Calculated properties

Within r²SCAN+rVV10, NaCaB<sub>5</sub>O<sub>6</sub>(OH)<sub>6</sub>·5H<sub>2</sub>O [P-1] is found to have a size of the Ca NMR quadrupolar coupling C<sub>Q</sub> of 1.14 MHz and a maximum calcium nuclear quadrupole resonance (NQR) frequency of 0.237 MHz. Within r²SCAN+rVV10, C<sub>5</sub>H<sub>5</sub>NIBr [P-1] is found to have a size of the I NMR quadrupolar coupling C<sub>Q</sub> of 146 MHz, a maximum iodine nuclear quadrupole resonance (NQR) frequency of 43.7 MHz, an EFG tensor eigenvalue V<sub>zz</sub> for Br of 77.3 ×10²¹ V/m², an asymmetry parameter η of the Br EFG tensor of 0.17, a size of the Br NMR quadrupolar coupling C<sub>Q</sub> of 577 MHz and a maximum bromine nuclear quadrupole resonance (NQR) frequency of 290 MHz. Pd<sub>4</sub>AlGe [Pmc2<sub>1</sub>] was studied in DFT (r2SCAN), where its size of the Ge NMR quadrupolar coupling C<sub>Q</sub> equals 28.0 MHz and its maximum germanium nuclear quadrupole resonance (NQR) frequency equals 4.67 MHz. HfZrO<sub>4</sub> (HZO) [P-4m2] was studied in DFT (r2SCAN), where its size of the Zr NMR quadrupolar coupling C<sub>Q</sub> equals 24.1 MHz and its maximum zirconium nuclear quadrupole resonance (NQR) frequency equals 7.24 MHz. Within DFT (r2SCAN), Ti<sub>4</sub>BBi<sub>2</sub> [I4/mcm] is found to have a size of the B NMR quadrupolar coupling C<sub>Q</sub> of 1.15 MHz, a maximum boron nuclear quadrupole resonance (NQR) frequency of 0.574 MHz, an EFG tensor eigenvalue V<sub>zz</sub> for Bi of -15.5 ×10²¹ V/m², an asymmetry parameter η of the Bi EFG tensor of 0.13, a size of the Bi NMR quadrupolar coupling C<sub>Q</sub> of 159 MHz and a maximum bismuth nuclear quadrupole resonance (NQR) frequency of 26.4 MHz. Mn<sub>2</sub>NbSe<sub>6</sub> [C2/m] was studied in r²SCAN+rVV10, where its size of the Nb NMR quadrupolar coupling C<sub>Q</sub> equals 47.2 MHz and its maximum niobium nuclear quadrupole resonance (NQR) frequency equals 7.47 MHz. Within DFT (r2SCAN), Mg4ZnTa3N8 [R-3m] is found to have a size of the Ta NMR quadrupolar coupling C<sub>Q</sub> of 773 MHz and a maximum tantalum nuclear quadrupole resonance (NQR) frequency of 162 MHz. K<sub>2</sub>SrMnF<sub>6</sub> [P2<sub>1</sub>/c] was studied in r²SCAN+U, where its size of the Sr NMR quadrupolar coupling C<sub>Q</sub> equals 9.94 MHz, its maximum strontium nuclear quadrupole resonance (NQR) frequency equals 1.64 MHz, its EFG tensor eigenvalue V<sub>zz</sub> for Mn equals 0.48 ×10²¹ V/m², its asymmetry parameter η of the Mn EFG tensor equals 0.56, its size of the Mn NMR quadrupolar coupling C<sub>Q</sub> equals 3.85 MHz and its maximum manganese nuclear quadrupole resonance (NQR) frequency equals 1.10 MHz. Within r²SCAN+U+rVV10, CrI<sub>2</sub>Cl [C2/m] is found to have a size of the I NMR quadrupolar coupling C<sub>Q</sub> of 744 MHz, a maximum iodine nuclear quadrupole resonance (NQR) frequency of 220 MHz, an EFG tensor eigenvalue V<sub>zz</sub> for Cl of -11.6 ×10²¹ V/m², an asymmetry parameter η of the Cl EFG tensor of 0.47, a size of the Cl NMR quadrupolar coupling C<sub>Q</sub> of 22.9 MHz and a maximum chlorine nuclear quadrupole resonance (NQR) frequency of 11.8 MHz. Within DFT (r2SCAN), BiAlO<sub>3</sub> [Pcca] is found to have a size of the Al NMR quadrupolar coupling C<sub>Q</sub> of 4.93 MHz and a maximum aluminum nuclear quadrupole resonance (NQR) frequency of 1.47 MHz. Rb<sub>2</sub>NpBr<sub>4</sub>Cl<sub>2</sub> [C2/m] was studied in r²SCAN+U, where its size of the Br NMR quadrupolar coupling C<sub>Q</sub> equals 77.6 MHz, its maximum bromine nuclear quadrupole resonance (NQR) frequency equals 39.6 MHz, its EFG tensor eigenvalue V<sub>zz</sub> for Cl equals 5.00 ×10²¹ V/m², its asymmetry parameter η of the Cl EFG tensor equals 0.54, its size of the Cl NMR quadrupolar coupling C<sub>Q</sub> equals 9.87 MHz and its maximum chlorine nuclear quadrupole resonance (NQR) frequency equals 5.17 MHz. Within DFT (r2SCAN), SrRh<sub>2</sub>B<sub>2</sub>N [I4/mmm] is found to have a size of the N NMR quadrupolar coupling C<sub>Q</sub> of 0.408 MHz and a maximum nitrogen nuclear quadrupole resonance (NQR) frequency of 0.306 MHz. BaIn<sub>3</sub>Al [I4mm] was studied in DFT (r2SCAN), where its size of the Al NMR quadrupolar coupling C<sub>Q</sub> equals 1.76 MHz and its maximum aluminum nuclear quadrupole resonance (NQR) frequency equals 0.527 MHz. CaVP2O7 [P21/c] was studied in r²SCAN+U, where its size of the V NMR quadrupolar coupling C<sub>Q</sub> equals 1.16 MHz and its maximum vanadium nuclear quadrupole resonance (NQR) frequency equals 0.234 MHz. Within DFT (r2SCAN), LaRhPdAl<sub>2</sub> [P4/nmm] is found to have a size of the Pd NMR quadrupolar coupling C<sub>Q</sub> of 24.0 MHz, a maximum palladium nuclear quadrupole resonance (NQR) frequency of 7.21 MHz, an EFG tensor eigenvalue V<sub>zz</sub> for Rh of 8.97 ×10²¹ V/m² and an asymmetry parameter η of the Rh EFG tensor of 0.00. Ba<sub>2</sub>Au<sub>2</sub>BiSb [P-6m2] was studied in r²SCAN+rVV10, where its size of the Bi NMR quadrupolar coupling C<sub>Q</sub> equals 590 MHz, its maximum bismuth nuclear quadrupole resonance (NQR) frequency equals 98.3 MHz, its EFG tensor eigenvalue V<sub>zz</sub> for Sb equals -29.2 ×10²¹ V/m², its asymmetry parameter η of the Sb EFG tensor equals 0.00, its size of the Sb NMR quadrupolar coupling C<sub>Q</sub> equals 383 MHz and its maximum antimony nuclear quadrupole resonance (NQR) frequency equals 115 MHz. Within DFT (r2SCAN), CaCr<sub>2</sub>Al<sub>9</sub> [P6/mmm] is found to have a size of the Cr NMR quadrupolar coupling C<sub>Q</sub> of 4.31 MHz and a maximum chromium nuclear quadrupole resonance (NQR) frequency of 2.16 MHz. Within DFT (r2SCAN), La<sub>2</sub>ZrPt<sub>3</sub>Ge<sub>4</sub> [P-4m2] is found to have a size of the Zr NMR quadrupolar coupling C<sub>Q</sub> of 6.40 MHz and a maximum zirconium nuclear quadrupole resonance (NQR) frequency of 1.92 MHz. Within r²SCAN+rVV10, CsRbGeSeS<sub>2</sub> [C2/m] is found to have a size of the Rb NMR quadrupolar coupling C<sub>Q</sub> of 8.96 MHz, a maximum rubidium nuclear quadrupole resonance (NQR) frequency of 4.80 MHz, an EFG tensor eigenvalue V<sub>zz</sub> for Ge of -8.89 ×10²¹ V/m², an asymmetry parameter η of the Ge EFG tensor of 0.79, a size of the Ge NMR quadrupolar coupling C<sub>Q</sub> of 42.2 MHz and a maximum germanium nuclear quadrupole resonance (NQR) frequency of 6.66 MHz. Within DFT (r2SCAN), Cu<sub>6</sub>ZnGa<sub>2</sub> [C2/m] is found to have a size of the Ga NMR quadrupolar coupling C<sub>Q</sub> of 0.936 MHz and a maximum gallium nuclear quadrupole resonance (NQR) frequency of 0.468 MHz. CaLaTe<sub>2</sub> [P4/mmm] was studied in r²SCAN+rVV10, where its size of the La NMR quadrupolar coupling C<sub>Q</sub> equals 6.51 MHz and its maximum lanthanum nuclear quadrupole resonance (NQR) frequency equals 1.39 MHz. Mg<sub>2</sub>RuGa<sub>3</sub> [P6<sub>3</sub>/mmc] was studied in DFT (r2SCAN), where its size of the Ru NMR quadrupolar coupling C<sub>Q</sub> equals 25.5 MHz, its maximum ruthenium nuclear quadrupole resonance (NQR) frequency equals 7.66 MHz, its EFG tensor eigenvalue V<sub>zz</sub> for Ga equals -9.88 ×10²¹ V/m², its asymmetry parameter η of the Ga EFG tensor equals 0.71, its size of the Ga NMR quadrupolar coupling C<sub>Q</sub> equals 40.9 MHz and its maximum gallium nuclear quadrupole resonance (NQR) frequency equals 22.1 MHz. VPt<sub>8</sub>Ga<sub>2</sub> [C2/m] was studied in DFT (r2SCAN), where its size of the Ga NMR quadrupolar coupling C<sub>Q</sub> equals 18.7 MHz and its maximum gallium nuclear quadrupole resonance (NQR) frequency equals 9.77 MHz. SrLaGa3O7 [Cmm2] was studied in DFT (r2SCAN), where its size of the La NMR quadrupolar coupling C<sub>Q</sub> equals 102 MHz and its maximum lanthanum nuclear quadrupole resonance (NQR) frequency equals 21.8 MHz.